r2SCAN gives N6 Ta5 (P6_3/mcm, #193) an rms vibrational amplitude of tantalum in the c direction at 298 K of 0.050 Å, a root-mean-square displacement of tantalum perpendicular to the c axis at 298 K of 0.050 Å, an rms vibrational amplitude of nitrogen in the c direction at 298 K of 0.059 Å and a root-mean-square displacement of nitrogen perpendicular to the c axis at 298 K of 0.058 Å.